Ga2Al2Te5S [Cm] by rVV10 -> mixing energy relative to GaAlS₃ and GaAlTe₃ in the Cmc21 structure 29.04 meV atom⁻¹